Simulation summary

At the ωB97X-D3(BJ) level, gaseous Sn(hmds)(OH) (name: (bis(trimethylsilyl)amido)(hydroxo)tin) shows a distance between Sn and N of 2.031 angstrom, a distance between Sn and O of 1.996 angstrom and a nitrogen–tin–oxygen angle of 95 °.